DFT results

| compound | space group | method | result |
|---|---|---|---|
| C<sub>18</sub>H<sub>26</sub>N<sub>2</sub>O<sub>20</sub>Yb<sub>2</sub> | P-1, triclinic | r²SCAN+rVV10 | magnetisation μ<sub>0M</sub> 0.036 T |
| K<sub>2</sub>HgNpCl<sub>6</sub> | R3, rhombohedral | r²SCAN+rVV10 | magnetisation μ<sub>0M</sub> 0.099 T |
| La<sub>3</sub>Ni<sub>8</sub>Sn | R3m, rhombohedral | r²SCAN | magnetisation μ<sub>0M</sub> 0.041 T; spin polarization at the Fermi level 1 % |
| Na<sub>2</sub>VF<sub>6</sub> | C2/m, monoclinic | r²SCAN+U | magnetisation μ<sub>0M</sub> 0.10 T |
| Ni3Cu | Pmmn | r²SCAN | magnetisation μ<sub>0M</sub> 0.50 T; spin polarization at the Fermi level -65 % |
| In2USe3 | C2/m | r²SCAN+rVV10 | magnetisation μ<sub>0M</sub> 0.14 T; spin polarization at the Fermi level 66 % |
| Mn<sub>2</sub>C | Pnnm, orthorhombic | r²SCAN | magnetisation μ<sub>0M</sub> 1.95 T; spin polarization at the Fermi level -13 % |
| RbYb(SO<sub>4</sub>)<sub>2</sub> | P2/c, monoclinic | r²SCAN | magnetisation μ<sub>0M</sub> 0.068 T |
| Ba<sub>4</sub>Ni | Fdd2, orthorhombic | r²SCAN | magnetisation μ<sub>0M</sub> 0.006 T; spin polarization at the Fermi level -34 % |
| Ce<sub>2</sub>Ge<sub>3</sub>O<sub>9</sub> | P-1, triclinic | r²SCAN+U | magnetisation μ<sub>0M</sub> 0.13 T |
| NiVO4 | C2/m | r²SCAN+U | magnetisation μ<sub>0M</sub> 0.17 T; spin polarization at the Fermi level 100 % |
| Sc<sub>6</sub>CuAs<sub>2</sub> | P-62m, hexagonal | r²SCAN | magnetisation μ<sub>0M</sub> 0.36 T; spin polarization at the Fermi level 60 % |
| MgCo6Ga6 | Immm | r²SCAN | magnetisation μ<sub>0M</sub> 0.61 T; spin polarization at the Fermi level -41 % |
| Ca<sub>3</sub>Cu<sub>3</sub>(PO<sub>4</sub>)<sub>4</sub> | P2<sub>1</sub>/c, monoclinic | r²SCAN | magnetisation μ<sub>0M</sub> 0.037 T |
| C<sub>20</sub>H<sub>40</sub>CoN<sub>4</sub>O<sub>12</sub> | P-1, triclinic | r²SCAN+rVV10 | magnetisation μ<sub>0M</sub> 0.053 T |
| Ca4Mn3O3(BO3)3(CO3) | P63 | r²SCAN+U | magnetisation μ<sub>0M</sub> 0.49 T |
| Cs3Sr2US6 | C2/m | r²SCAN+rVV10 | magnetisation μ<sub>0M</sub> 0.031 T |
| Cr3MnAs4 | P2/m | r²SCAN | magnetisation μ<sub>0M</sub> 1.10 T; spin polarization at the Fermi level 70 % |
| Ni<sub>5</sub>Pd<sub>4</sub>Cu<sub>2</sub> | P-1, triclinic | r²SCAN | magnetisation μ<sub>0M</sub> 0.40 T; spin polarization at the Fermi level -67 % |
| ZnAl<sub>2</sub>VO<sub>6</sub> | C2/c, monoclinic | r²SCAN+U | magnetisation μ<sub>0M</sub> 0.11 T |
| CrVW<sub>2</sub>O<sub>8</sub> | Cmmm, orthorhombic | r²SCAN+U | magnetisation μ<sub>0M</sub> 0.63 T |
| Ce<sub>5</sub>Rh<sub>4</sub> | Pnma, orthorhombic | r²SCAN | magnetisation μ<sub>0M</sub> 0.25 T; spin polarization at the Fermi level 58 % |
| mercury chromite | Fd-3m, cubic | r²SCAN+U | magnetisation μ<sub>0M</sub> 0.85 T |
| Zr<sub>3</sub>FeRh<sub>2</sub> | P4/mmm, tetragonal | r²SCAN | magnetisation μ<sub>0M</sub> 0.12 T; spin polarization at the Fermi level 18 % |
| Fe5Rh2Pt | I4/mmm | r²SCAN | magnetisation μ<sub>0M</sub> 2.00 T; spin polarization at the Fermi level -63 % |
| Li<sub>4</sub>NiMoO<sub>6</sub> | C2, monoclinic | r²SCAN+U | magnetisation μ<sub>0M</sub> 0.22 T |
| La<sub>3</sub>Y<sub>2</sub> | R-3m, rhombohedral | r²SCAN | magnetisation μ<sub>0M</sub> 0.047 T; spin polarization at the Fermi level 8 % |
| Y<sub>5</sub>Mg<sub>4</sub>Zn | P4/mmm, tetragonal | r²SCAN | magnetisation μ<sub>0M</sub> 0.022 T; spin polarization at the Fermi level 2 % |
| Li3CeBi2Se6 | C2/m | r²SCAN | magnetisation μ<sub>0M</sub> 0.039 T |
| Nb8Mn | I4/mmm | r²SCAN | magnetisation μ<sub>0M</sub> 0.13 T; spin polarization at the Fermi level -20 % |
| NaAmSe<sub>2</sub> | R-3m, rhombohedral | r²SCAN+rVV10 | magnetisation μ<sub>0M</sub> 0.67 T; spin polarization at the Fermi level 100 % |
| CaEu<sub>3</sub>V<sub>4</sub>O<sub>12</sub> | Pm, monoclinic | r²SCAN+U | magnetisation μ<sub>0M</sub> 0.34 T; spin polarization at the Fermi level 31 % |